Relaxed structures from a DFT study of interstitial N at the Si core of the basal 90° Shockley partial in SiC (P63mc)

They can include metastable forms and reference structures, such as a clean host or a free molecule. Learned potentials proposed many of the starting structures, and made any amorphous part.

The defect in the dipole's cell (C448NSi448, charge +1), relaxed in r2SCAN:
897
Lattice="19.5527 -20.1928 -1.5565 17.7566 20.1928 1.5522 0 0 12.3107" pbc="T T T"
Si 8.978 -2.384 -0.186
C 8.893 -5.5 -0.065
C 17.565 -17.969 -0.009
Si 19.361 -17.343 -0.005
C 19.445 -15.45 -0.008
Si 15.931 -14.799 -0.007
Si 21.237 -14.824 -0.009
C 15.965 -12.909 -0.009
C 21.279 -12.92 -0.012
Si 14.203 -12.277 -0.013
Si 19.508 -12.288 -0.011
Si 24.851 -12.311 -0.018
C 14.204 -10.404 -0.015
C 19.521 -10.395 -0.011
C 24.867 -10.398 -0.013
Si 12.43 -9.789 -0.018
Si 17.743 -9.767 -0.012
Si 23.087 -9.753 -0.011
Si 28.435 -9.771 -0.013
C 12.415 -7.916 -0.022
C 17.726 -7.873 -0.012
C 23.085 -7.838 -0.009
C 28.45 -7.842 -0.005
Si 8.886 -7.347 -0.038
Si 14.175 -7.283 -0.014
Si 19.496 -7.239 -0.01
Si 24.869 -7.195 -0.008
Si 30.249 -7.236 -0.003
C 14.136 -5.406 -0.01
C 19.446 -5.348 -0.009
C 24.851 -5.275 -0.006
C 30.288 -5.333 0.004
Si 10.649 -4.885 -0.021
Si 5.412 -4.808 -0.021
Si 15.88 -4.748 -0.008
Si 21.211 -4.703 -0.01
Si 32.104 -4.717 0.004
Si 26.645 -4.611 0.023
C 10.657 -3.055 -0.01
C 5.493 -2.922 -0.018
C 15.78 -2.857 -0.001
C 21.097 -2.806 -0.013
C 32.202 -2.813 0.01
Si 13.993 -2.254 0.002
Si 3.792 -2.236 0.013
Si 19.271 -2.196 -0.007
Si 30.429 -2.167 0.011
Si 24.693 -2.104 -0.012
C 13.788 -0.367 0.026
C 19.052 -0.31 -0.001
C 30.659 -0.268 -0.004
C 36.001 -0.308 0.004
C 26.628 -2.645 0.067
C 4.053 -0.344 0.075
Si 5.931 0.245 0.125
Si 11.992 0.228 0.07
Si 27.324 0.521 0.457
Si 9.406 0.204 1.202
C 8.075 -3.024 1.362
Si 25.131 0.533 1.374
C 8.965 2.095 1.413
C 20.224 -17.98 1.538
Si 22.034 -17.361 1.54
C 22.113 -15.465 1.532
C 16.8 -15.434 1.531
Si 23.915 -14.851 1.524
Si 18.58 -14.808 1.531
C 13.322 -12.883 1.528
C 18.62 -12.912 1.529
C 23.95 -12.938 1.523
Si 16.854 -12.282 1.528
Si 22.176 -12.295 1.527
C 11.549 -10.408 1.522
C 16.86 -10.399 1.526
C 22.192 -10.392 1.527
C 27.54 -10.413 1.525
Si 9.774 -9.799 1.517
Si 15.085 -9.777 1.525
Si 20.41 -9.76 1.528
Si 25.762 -9.757 1.526
C 9.768 -7.937 1.507
C 15.067 -7.894 1.524
C 20.398 -7.858 1.529
C 25.768 -7.831 1.531
Si 11.533 -7.322 1.523
Si 16.829 -7.257 1.527
Si 22.175 -7.222 1.529
Si 27.556 -7.195 1.534
C 6.26 -5.45 1.515
C 11.514 -5.462 1.527
C 16.78 -5.371 1.53
C 22.134 -5.322 1.529
C 27.569 -5.269 1.546
Si 8.033 -4.872 1.456
Si 13.247 -4.787 1.528
Si 18.535 -4.725 1.531
Si 23.909 -4.668 1.528
Si 29.401 -4.678 1.543
C 2.892 -2.868 1.544
C 13.172 -2.896 1.54
C 18.422 -2.831 1.533
C 23.809 -2.766 1.518
Si 6.375 -2.355 1.527
Si 11.4 -2.31 1.525
Si 16.616 -2.217 1.54
Si 21.958 -2.171 1.523
Si 33.139 -2.187 1.549
C 21.713 -0.287 1.517
C 33.363 -0.292 1.528
Si 19.9 0.333 1.533
Si 35.162 0.331 1.539
C 14.38 2.176 1.549
C 19.721 2.224 1.535
C 24.913 2.38 1.525
Si 5.177 2.797 1.547
Si 10.75 2.755 1.515
Si 16.149 2.822 1.543
Si 21.457 2.876 1.53
C 5.243 4.698 1.537
C 10.685 4.657 1.531
C 16.064 4.711 1.539
C 21.389 4.759 1.535
C 31.912 4.773 1.547
Si 7.052 5.306 1.51
Si 12.466 5.312 1.538
Si 17.831 5.358 1.537
Si 23.135 5.423 1.539
Si 28.419 5.462 1.543
C 7.075 7.228 1.528
C 12.443 7.221 1.54
C 17.796 7.252 1.539
C 23.113 7.297 1.539
C 28.422 7.323 1.539
Si 10.653 7.847 1.539
Si 16.01 7.868 1.541
Si 21.336 7.898 1.538
Si 26.648 7.924 1.537
C 10.66 9.764 1.545
C 16.008 9.762 1.544
C 21.328 9.773 1.539
C 26.644 9.782 1.531
Si 14.231 10.395 1.546
Si 19.557 10.401 1.541
Si 24.868 10.393 1.534
C 19.574 12.29 1.545
C 24.869 12.257 1.532
Si 21.349 12.904 1.541
C 21.392 14.785 1.544
C 29.477 -2.779 1.555
Si 27.692 -2.099 1.627
C 11.157 -0.422 1.591
C 1.341 -0.316 1.557
C 16.396 -0.331 1.559
Si 3.15 0.304 1.572
Si 14.571 0.284 1.583
Si 29.963 0.377 1.586
C 3.347 2.195 1.554
C 30.074 2.278 1.565
Si 31.849 2.888 1.553
Si 26.651 3.004 1.579
C 26.657 4.853 1.559
C 14.257 12.301 1.551
Si 16.045 12.925 1.55
C 16.102 14.82 1.555
Si 17.897 15.449 1.553
C 18.009 17.346 1.561
Si 16.261 17.989 1.562
C 6.745 -0.52 1.761
C 28.212 -0.253 1.852
C 8.277 -0.525 2.473
Si 8.811 -2.355 2.906
Si 8.885 -7.334 3.042
C 8.882 -5.475 3.018
Si 10.622 -4.829 3.048
Si 24.698 -2.115 3.038
C 24.425 -0.228 2.977
Si 22.565 0.37 3.032
Si 7.938 2.718 2.973
C 7.95 4.64 3.027
C 17.57 -17.966 3.075
Si 19.362 -17.341 3.076
C 19.446 -15.448 3.071
Si 15.947 -14.781 3.071
Si 21.236 -14.822 3.069
C 15.974 -12.898 3.069
C 21.279 -12.919 3.066
Si 14.207 -12.276 3.068
Si 19.509 -12.287 3.068
Si 24.853 -12.313 3.06
C 14.206 -10.404 3.066
C 19.521 -10.394 3.068
C 24.867 -10.399 3.065
Si 12.433 -9.792 3.061
Si 17.743 -9.767 3.067
Si 23.086 -9.756 3.067
Si 28.435 -9.767 3.066
C 12.421 -7.925 3.057
C 17.725 -7.873 3.067
C 23.082 -7.842 3.068
C 28.448 -7.836 3.075
Si 14.177 -7.283 3.062
Si 19.495 -7.24 3.068
Si 24.864 -7.2 3.069
Si 30.243 -7.22 3.082
C 14.139 -5.407 3.063
C 19.446 -5.349 3.069
C 24.841 -5.284 3.069
C 30.275 -5.301 3.095
Si 5.412 -4.813 3.065
Si 15.88 -4.747 3.069
Si 21.211 -4.704 3.068
Si 32.1 -4.709 3.085
Si 26.632 -4.632 3.074
C 5.498 -2.936 3.074
C 10.579 -2.935 3.055
C 15.777 -2.854 3.076
C 21.101 -2.808 3.067
C 32.195 -2.811 3.095
C 26.584 -2.698 3.075
Si 3.787 -2.245 3.084
Si 13.984 -2.248 3.084
Si 19.276 -2.198 3.071
Si 30.43 -2.122 3.094
C 13.701 -0.367 3.138
C 3.969 -0.347 3.116
C 19.066 -0.313 3.071
C 30.836 -0.252 3.077
C 36.004 -0.304 3.089
Si 5.764 0.242 3.15
Si 0.504 0.321 3.102
Si 17.254 0.312 3.084
Si 32.58 0.356 3.084
C 6.063 2.132 3.07
C 11.66 2.118 3.086
C 17.069 2.204 3.078
C 22.35 2.254 3.067
C 32.706 2.251 3.087
C 27.523 2.382 3.131
Si 13.45 2.78 3.088
Si 18.819 2.847 3.072
Si 24.061 2.94 3.071
Si 34.482 2.869 3.084
Si 29.278 3.005 3.092
C 13.374 4.678 3.079
C 18.736 4.733 3.074
C 24.023 4.81 3.08
C 29.294 4.853 3.08
Si 9.755 5.275 3.065
Si 15.153 5.333 3.079
Si 20.49 5.383 3.072
Si 31.067 5.438 3.083
Si 25.77 5.464 3.084
C 9.756 7.204 3.076
C 15.121 7.236 3.08
C 20.459 7.269 3.075
C 25.764 7.325 3.078
Si 7.976 7.858 3.071
Si 13.332 7.854 3.082
Si 18.679 7.883 3.077
Si 23.988 7.92 3.075
Si 29.309 7.924 3.078
C 13.335 9.759 3.085
C 18.672 9.768 3.08
C 23.983 9.782 3.074
Si 11.557 10.405 3.087
Si 16.899 10.398 3.083
Si 22.21 10.4 3.077
C 11.579 12.324 3.096
C 16.922 12.296 3.087
C 22.219 12.278 3.079
Si 13.375 12.937 3.093
Si 18.702 12.92 3.085
Si 23.992 12.876 3.071
C 13.427 14.836 3.1
C 18.758 14.809 3.09
Si 20.543 15.431 3.086
Si 15.234 15.459 3.097
C 15.343 17.358 3.103
Si 18.915 17.98 3.1
Si 11.821 0.219 3.187
Si 27.895 0.583 3.472
Si 8.339 0.214 4.295
C 8.06 -3.004 4.496
Si 29.995 0.547 4.528
C 8.793 2.081 4.504
C 20.219 -17.978 4.617
Si 22.03 -17.359 4.617
C 22.111 -15.463 4.608
C 16.797 -15.437 4.611
Si 18.578 -14.81 4.612
Si 23.914 -14.849 4.6
C 13.318 -12.89 4.606
C 18.619 -12.913 4.608
C 23.95 -12.938 4.599
Si 16.854 -12.282 4.609
Si 22.175 -12.295 4.605
C 11.549 -10.407 4.6
C 16.86 -10.398 4.608
C 22.192 -10.393 4.606
C 27.539 -10.412 4.601
Si 9.774 -9.801 4.593
Si 15.085 -9.775 4.605
Si 20.41 -9.76 4.607
Si 25.762 -9.756 4.604
C 9.768 -7.94 4.581
C 15.066 -7.892 4.603
C 20.399 -7.857 4.607
C 25.765 -7.83 4.609
Si 11.532 -7.32 4.587
Si 16.829 -7.256 4.606
Si 22.176 -7.22 4.607
Si 27.551 -7.188 4.614
C 6.26 -5.457 4.597
C 11.512 -5.457 4.581
C 16.78 -5.371 4.608
C 22.138 -5.318 4.608
C 27.545 -5.251 4.625
Si 8.024 -4.864 4.555
Si 13.253 -4.798 4.602
Si 18.535 -4.725 4.608
Si 23.916 -4.663 4.609
Si 29.351 -4.62 4.618
C 2.894 -2.862 4.625
C 13.187 -2.918 4.612
C 18.423 -2.832 4.609
C 23.831 -2.748 4.605
C 29.347 -2.633 4.622
Si 11.419 -2.364 4.625
Si 6.379 -2.296 4.61
Si 16.618 -2.217 4.614
Si 21.967 -2.169 4.602
Si 33.142 -2.182 4.624
C 16.41 -0.332 4.619
C 21.735 -0.284 4.583
C 33.376 -0.289 4.632
Si 14.596 0.286 4.637
Si 19.906 0.334 4.602
Si 35.167 0.335 4.633
Si 25.105 0.417 4.571
C 3.36 2.19 4.64
C 14.396 2.179 4.621
C 19.717 2.224 4.609
C 24.944 2.308 4.609
C 30.142 2.399 4.627
Si 10.68 2.682 4.599
Si 5.196 2.783 4.631
Si 16.157 2.825 4.617
Si 21.452 2.876 4.601
Si 31.896 2.94 4.626
Si 26.645 3.01 4.624
C 10.652 4.616 4.61
C 5.25 4.688 4.618
C 16.069 4.713 4.616
C 21.386 4.759 4.608
C 31.936 4.809 4.622
C 26.649 4.858 4.627
Si 7.059 5.292 4.589
Si 12.449 5.292 4.615
Si 17.834 5.36 4.614
Si 23.126 5.435 4.604
Si 28.418 5.461 4.622
C 7.077 7.22 4.606
C 12.434 7.211 4.618
C 17.797 7.253 4.616
C 23.108 7.305 4.61
C 28.421 7.324 4.619
Si 10.65 7.847 4.616
Si 16.012 7.869 4.618
Si 21.333 7.902 4.613
Si 26.648 7.932 4.613
C 10.658 9.764 4.622
C 16.009 9.763 4.621
C 21.326 9.776 4.616
C 26.644 9.787 4.608
Si 14.232 10.397 4.623
Si 19.555 10.402 4.619
Si 24.868 10.397 4.611
C 14.258 12.303 4.629
C 19.573 12.29 4.623
C 24.869 12.264 4.609
Si 16.046 12.926 4.628
Si 21.348 12.904 4.62
C 16.105 14.82 4.633
C 21.392 14.784 4.623
Si 17.899 15.45 4.631
C 18.011 17.348 4.64
Si 16.264 17.991 4.641
Si 27.394 -2.093 4.661
C 6.593 -0.4 4.691
C 1.353 -0.315 4.653
C 26.851 -0.248 4.741
Si 3.176 0.3 4.674
C 11.027 -0.534 4.835
C 9.485 -0.554 5.512
Si 8.978 -2.384 5.97
Si 15.929 -14.8 6.148
Si 21.235 -14.824 6.149
C 15.963 -12.91 6.145
C 21.279 -12.921 6.145
Si 14.201 -12.279 6.146
Si 19.508 -12.289 6.147
Si 24.851 -12.311 6.138
C 14.203 -10.406 6.143
C 19.521 -10.395 6.146
C 24.866 -10.398 6.143
Si 12.43 -9.789 6.14
Si 17.743 -9.767 6.146
Si 23.085 -9.755 6.145
Si 28.435 -9.768 6.142
C 12.415 -7.916 6.135
C 17.726 -7.873 6.145
C 23.081 -7.842 6.147
C 28.448 -7.836 6.149
Si 8.886 -7.348 6.118
Si 14.175 -7.282 6.142
Si 19.496 -7.239 6.146
Si 24.863 -7.2 6.148
Si 30.243 -7.219 6.142
C 8.893 -5.5 6.091
C 14.136 -5.406 6.145
C 19.447 -5.347 6.147
C 30.272 -5.298 6.141
Si 10.649 -4.885 6.135
Si 5.412 -4.807 6.135
Si 15.881 -4.748 6.147
Si 21.212 -4.702 6.146
C 10.657 -3.055 6.146
C 5.493 -2.922 6.138
C 21.101 -2.805 6.143
C 32.175 -2.796 6.149
Si 19.274 -2.196 6.147
Si 30.397 -2.118 6.144
C 19.057 -0.31 6.142
C 24.321 -0.225 6.135
C 30.681 -0.225 6.118
Si 22.511 0.373 6.138
Si 32.511 0.364 6.146
C 11.687 2.119 6.141
C 22.334 2.262 6.139
Si 7.949 2.722 6.092
Si 18.816 2.846 6.15
Si 24.035 2.972 6.121
C 7.954 4.644 6.127
C 24.013 4.832 6.135
Si 9.755 5.278 6.145
Si 20.491 5.384 6.148
Si 25.761 5.486 6.147
Si 7.976 7.859 6.148
Si 23.984 7.925 6.149
C 17.558 -17.97 6.157
Si 19.357 -17.345 6.157
C 19.443 -15.451 6.151
C 24.839 -5.284 6.154
Si 32.093 -4.702 6.15
Si 26.629 -4.635 6.184
C 15.781 -2.857 6.154
C 26.578 -2.699 6.237
Si 13.993 -2.254 6.157
Si 3.792 -2.235 6.17
Si 24.675 -2.113 6.177
C 13.788 -0.367 6.18
C 4.053 -0.343 6.232
C 35.996 -0.305 6.175
Si 11.992 0.228 6.225
Si 0.491 0.323 6.182
Si 17.24 0.312 6.159
C 6.094 2.141 6.186
C 17.064 2.204 6.157
C 32.695 2.252 6.165
C 27.487 2.382 6.172
Si 13.463 2.792 6.151
Si 34.477 2.866 6.167
Si 29.274 2.966 6.166
C 13.38 4.685 6.154
C 18.735 4.733 6.151
C 29.282 4.827 6.164
Si 15.156 5.337 6.154
Si 31.06 5.428 6.16
C 9.756 7.205 6.153
C 15.123 7.238 6.156
C 20.46 7.27 6.152
C 25.76 7.338 6.15
Si 13.333 7.854 6.156
Si 18.679 7.883 6.155
Si 29.308 7.926 6.156
C 13.335 9.759 6.16
C 18.672 9.768 6.158
C 23.981 9.785 6.15
Si 11.558 10.404 6.161
Si 16.899 10.398 6.161
Si 22.208 10.402 6.154
C 11.581 12.322 6.168
C 16.923 12.296 6.166
C 22.218 12.278 6.157
Si 13.376 12.938 6.169
Si 18.703 12.921 6.164
Si 23.993 12.873 6.151
C 13.428 14.838 6.175
C 18.759 14.81 6.168
Si 20.543 15.434 6.166
Si 15.235 15.46 6.173
C 15.344 17.358 6.179
Si 18.917 17.981 6.182
Si 5.931 0.245 6.281
Si 27.328 0.565 6.303
Si 9.406 0.204 7.357
C 8.075 -3.024 7.517
Si 8.033 -4.873 7.611
C 8.965 2.095 7.569
C 20.22 -17.982 7.696
Si 22.032 -17.363 7.697
C 22.112 -15.466 7.688
C 16.785 -15.444 7.688
Si 23.914 -14.851 7.68
Si 18.57 -14.814 7.688
C 13.316 -12.897 7.684
C 18.615 -12.917 7.685
C 23.95 -12.939 7.679
Si 16.849 -12.289 7.685
Si 22.175 -12.295 7.683
C 11.549 -10.411 7.679
C 16.858 -10.403 7.684
C 22.192 -10.392 7.684
C 27.54 -10.413 7.679
Si 9.773 -9.802 7.674
Si 15.084 -9.779 7.682
Si 20.411 -9.76 7.685
Si 25.762 -9.756 7.682
C 9.768 -7.939 7.664
C 15.067 -7.895 7.68
C 20.399 -7.858 7.685
C 25.768 -7.831 7.686
Si 11.533 -7.323 7.679
Si 16.829 -7.257 7.684
Si 22.176 -7.22 7.686
Si 27.556 -7.195 7.694
C 6.26 -5.451 7.671
C 11.514 -5.463 7.683
C 16.78 -5.37 7.686
C 22.135 -5.32 7.687
C 27.569 -5.269 7.705
Si 13.247 -4.787 7.683
Si 18.534 -4.724 7.686
Si 23.91 -4.665 7.693
Si 29.399 -4.679 7.697
C 2.891 -2.868 7.7
C 13.173 -2.896 7.695
C 18.422 -2.83 7.687
C 23.807 -2.761 7.701
C 29.47 -2.775 7.702
Si 6.375 -2.355 7.683
Si 11.4 -2.31 7.68
Si 16.615 -2.216 7.694
Si 21.95 -2.166 7.688
Si 33.12 -2.185 7.697
Si 27.68 -2.129 7.726
C 11.157 -0.422 7.747
C 1.341 -0.316 7.716
C 16.396 -0.33 7.709
C 21.68 -0.282 7.668
C 28.196 -0.264 7.674
C 33.311 -0.288 7.707
Si 3.15 0.304 7.729
Si 14.571 0.284 7.736
Si 19.881 0.335 7.682
Si 35.137 0.332 7.709
Si 29.937 0.389 7.7
Si 25.006 0.608 7.662
C 3.346 2.195 7.712
C 14.38 2.177 7.703
C 19.714 2.227 7.687
C 30.069 2.275 7.7
C 24.87 2.449 7.677
Si 5.177 2.797 7.703
Si 10.75 2.755 7.67
Si 16.149 2.822 7.697
Si 21.447 2.884 7.682
Si 31.847 2.888 7.702
Si 26.613 3.085 7.68
C 5.243 4.697 7.693
C 10.685 4.657 7.686
C 16.065 4.712 7.694
C 21.386 4.764 7.687
C 31.908 4.771 7.699
C 26.643 4.903 7.686
Si 7.052 5.306 7.665
Si 12.466 5.312 7.693
Si 17.832 5.358 7.692
Si 23.13 5.433 7.686
Si 28.42 5.468 7.699
C 7.074 7.228 7.683
C 12.442 7.222 7.696
C 17.797 7.253 7.694
C 23.112 7.304 7.689
C 28.423 7.327 7.695
Si 10.653 7.847 7.693
Si 16.011 7.868 7.696
Si 21.334 7.901 7.691
Si 26.647 7.927 7.694
C 10.658 9.764 7.698
C 16.008 9.762 7.699
C 21.327 9.775 7.694
C 26.643 9.784 7.688
Si 14.231 10.395 7.7
Si 19.556 10.402 7.697
Si 24.867 10.393 7.69
C 14.258 12.302 7.705
C 19.574 12.291 7.701
C 24.868 12.258 7.688
Si 16.045 12.926 7.705
Si 21.349 12.905 7.697
C 16.103 14.821 7.71
C 21.393 14.785 7.7
Si 17.897 15.45 7.709
C 18.008 17.347 7.717
Si 16.26 17.991 7.719
C 6.746 -0.52 7.916
C 8.278 -0.525 8.628
Si 27.14 0.654 8.824
Si 8.811 -2.355 9.061
Si 7.939 2.718 9.128
C 17.554 -17.973 9.229
Si 19.353 -17.345 9.231
C 19.44 -15.452 9.226
Si 15.922 -14.805 9.226
Si 21.233 -14.824 9.225
C 15.962 -12.915 9.224
C 21.277 -12.921 9.222
Si 14.2 -12.284 9.223
Si 19.506 -12.29 9.223
Si 24.853 -12.313 9.215
C 14.205 -10.41 9.22
C 19.52 -10.396 9.223
C 24.868 -10.399 9.22
Si 12.432 -9.794 9.217
Si 17.742 -9.769 9.222
Si 23.088 -9.753 9.222
Si 28.435 -9.77 9.221
C 12.421 -7.927 9.213
C 17.725 -7.874 9.222
C 23.087 -7.837 9.224
C 28.449 -7.841 9.23
Si 8.886 -7.335 9.198
Si 14.177 -7.284 9.217
Si 19.495 -7.24 9.224
Si 24.872 -7.193 9.225
Si 30.248 -7.235 9.228
C 8.882 -5.476 9.174
C 14.139 -5.407 9.218
C 19.445 -5.348 9.225
C 24.857 -5.27 9.227
C 30.286 -5.33 9.235
Si 5.412 -4.814 9.22
Si 10.622 -4.829 9.203
Si 15.88 -4.746 9.225
Si 21.21 -4.703 9.225
Si 32.101 -4.716 9.234
Si 26.657 -4.607 9.242
C 5.498 -2.937 9.229
C 10.579 -2.936 9.211
C 15.777 -2.853 9.231
C 21.093 -2.806 9.224
C 32.193 -2.812 9.24
Si 3.787 -2.245 9.239
Si 13.984 -2.248 9.239
Si 19.269 -2.194 9.227
Si 24.706 -2.087 9.224
C 19.049 -0.31 9.224
C 35.991 -0.306 9.246
C 24.277 -0.207 9.18
Si 17.245 0.313 9.238
Si 22.48 0.379 9.203
C 6.064 2.132 9.225
C 11.661 2.118 9.241
C 17.066 2.205 9.233
C 32.664 2.236 9.247
C 22.324 2.268 9.223
C 27.47 2.416 9.18
Si 13.45 2.78 9.243
Si 18.816 2.849 9.228
Si 34.456 2.859 9.246
Si 24.023 2.988 9.234
Si 29.239 2.952 9.225
C 7.95 4.64 9.182
C 13.375 4.678 9.234
C 18.736 4.735 9.23
C 24.01 4.84 9.236
C 29.279 4.816 9.233
Si 9.756 5.275 9.22
Si 15.154 5.333 9.235
Si 20.491 5.385 9.229
Si 31.05 5.418 9.238
Si 25.769 5.463 9.248
C 9.756 7.204 9.231
C 15.122 7.236 9.235
C 20.46 7.271 9.231
C 25.765 7.323 9.238
Si 7.976 7.858 9.226
Si 13.332 7.854 9.236
Si 18.679 7.883 9.233
Si 23.988 7.918 9.232
Si 29.307 7.92 9.236
C 13.335 9.759 9.239
C 18.672 9.768 9.235
C 23.983 9.78 9.23
Si 11.557 10.406 9.236
Si 16.899 10.398 9.238
Si 22.21 10.399 9.233
C 11.578 12.326 9.239
C 16.922 12.296 9.243
C 22.219 12.277 9.235
Si 13.374 12.939 9.242
Si 18.702 12.92 9.241
Si 23.993 12.875 9.227
C 13.422 14.841 9.245
C 18.758 14.809 9.246
Si 20.543 15.431 9.242
Si 15.23 15.462 9.248
C 26.657 -2.633 9.267
Si 30.421 -2.164 9.253
C 13.702 -0.366 9.293
C 3.971 -0.348 9.27
C 30.653 -0.264 9.277
Si 5.765 0.242 9.305
Si 11.821 0.219 9.342
Si 0.498 0.32 9.258
Si 32.479 0.348 9.262
C 15.331 17.363 9.252
Si 18.914 17.98 9.256
N 26.66 0.05 10.336
Si 8.34 0.214 10.45
Si 9.774 -9.803 10.748
C 9.769 -7.942 10.736
Si 11.532 -7.32 10.742
C 11.512 -5.457 10.736
Si 8.024 -4.864 10.71
C 8.06 -3.004 10.651
C 21.675 -0.284 10.745
Si 25.024 0.499 10.71
C 8.793 2.081 10.659
Si 7.059 5.292 10.744
C 20.22 -17.98 10.767
Si 22.03 -17.359 10.77
C 22.111 -15.464 10.761
C 16.787 -15.444 10.765
Si 18.572 -14.814 10.765
Si 23.914 -14.85 10.754
C 13.316 -12.898 10.762
C 18.615 -12.917 10.763
C 23.95 -12.938 10.754
Si 16.849 -12.288 10.762
Si 22.176 -12.294 10.759
C 11.549 -10.412 10.754
C 16.858 -10.403 10.76
C 22.193 -10.391 10.76
C 27.54 -10.414 10.757
Si 15.084 -9.777 10.758
Si 20.411 -9.759 10.761
Si 25.763 -9.756 10.76
C 15.066 -7.893 10.758
C 20.401 -7.856 10.762
C 25.769 -7.83 10.764
Si 16.828 -7.256 10.76
Si 22.178 -7.218 10.762
Si 27.554 -7.19 10.77
C 6.261 -5.457 10.752
C 16.779 -5.37 10.763
C 22.14 -5.316 10.763
C 27.565 -5.254 10.784
Si 13.253 -4.798 10.757
Si 18.533 -4.724 10.764
Si 23.92 -4.66 10.762
Si 29.399 -4.684 10.779
C 2.893 -2.863 10.78
C 13.187 -2.918 10.767
C 18.42 -2.831 10.766
C 23.829 -2.754 10.756
C 29.466 -2.784 10.793
Si 11.419 -2.364 10.78
Si 6.379 -2.296 10.765
Si 16.616 -2.216 10.77
Si 21.957 -2.164 10.758
Si 33.135 -2.192 10.779
C 6.595 -0.401 10.846
C 1.356 -0.317 10.804
C 16.408 -0.33 10.777
C 33.336 -0.297 10.782
Si 3.177 0.299 10.827
Si 14.596 0.286 10.794
Si 19.877 0.334 10.763
Si 35.143 0.329 10.783
Si 29.765 0.411 10.806
C 3.361 2.189 10.794
C 14.396 2.179 10.777
C 19.71 2.226 10.768
C 30.024 2.285 10.78
C 24.895 2.355 10.759
Si 10.681 2.682 10.754
Si 5.197 2.782 10.786
Si 16.157 2.825 10.773
Si 21.444 2.881 10.766
Si 26.643 2.947 10.791
Si 31.818 2.881 10.781
C 10.652 4.616 10.765
C 5.25 4.687 10.773
C 16.069 4.713 10.772
C 21.384 4.764 10.769
C 26.654 4.817 10.781
C 31.899 4.766 10.778
Si 12.449 5.292 10.771
Si 17.835 5.36 10.77
Si 23.126 5.439 10.774
Si 28.416 5.437 10.78
C 7.077 7.22 10.761
C 12.435 7.21 10.773
C 17.798 7.253 10.772
C 23.109 7.306 10.772
C 28.421 7.307 10.773
Si 10.651 7.847 10.77
Si 16.012 7.869 10.773
Si 21.333 7.902 10.771
Si 26.65 7.921 10.774
C 10.66 9.764 10.775
C 16.008 9.763 10.776
C 21.326 9.775 10.772
C 26.644 9.779 10.766
Si 14.232 10.397 10.777
Si 19.556 10.402 10.775
Si 24.869 10.392 10.768
C 14.256 12.304 10.781
C 19.573 12.29 10.778
C 24.87 12.261 10.765
Si 16.045 12.927 10.781
Si 21.348 12.903 10.775
C 16.101 14.822 10.785
C 21.392 14.783 10.778
Si 17.897 15.451 10.785
C 18.006 17.349 10.793
Si 16.256 17.99 10.794
Si 27.661 -2.128 10.866
C 11.027 -0.534 10.99
C 27.897 -0.267 11.128
C 9.486 -0.554 11.668
C 24.287 -0.239 12.23
Si 7.95 2.722 12.247
Si 0.494 0.321 12.329
Si 17.238 0.312 12.322
Si 32.49 0.347 12.31
Si 22.501 0.366 12.274
C 6.095 2.141 12.341
C 11.687 2.119 12.297
C 17.064 2.204 12.315
C 32.665 2.236 12.316
C 22.337 2.258 12.298
Si 13.463 2.792 12.307
Si 18.816 2.846 12.31
Si 29.237 2.94 12.338
Si 34.458 2.858 12.318
Si 24.043 2.967 12.3
C 7.954 4.644 12.282
C 13.38 4.685 12.31
C 18.735 4.733 12.31
C 24.016 4.825 12.307
C 29.281 4.811 12.323
Si 9.756 5.279 12.3
Si 15.156 5.336 12.309
Si 20.491 5.383 12.309
Si 25.777 5.446 12.317
Si 31.05 5.415 12.319
C 9.757 7.206 12.308
C 15.123 7.237 12.311
C 20.459 7.27 12.31
C 25.767 7.312 12.31
Si 7.976 7.858 12.303
Si 13.333 7.853 12.311
Si 18.679 7.883 12.311
Si 23.991 7.914 12.31
Si 29.307 7.918 12.31
C 13.337 9.757 12.315
C 18.672 9.768 12.314
C 23.984 9.778 12.307
Si 11.559 10.401 12.316
Si 16.898 10.398 12.316
Si 22.211 10.398 12.31
C 11.582 12.315 12.323
C 16.921 12.297 12.32
C 22.219 12.275 12.312
Si 13.376 12.935 12.323
Si 18.702 12.921 12.318
Si 23.993 12.872 12.306
C 13.428 14.835 12.328
C 18.757 14.81 12.322
Si 20.543 15.433 12.32
Si 15.234 15.459 12.327
C 15.341 17.358 12.333
Si 18.915 17.98 12.335
C 27.487 2.35 12.368
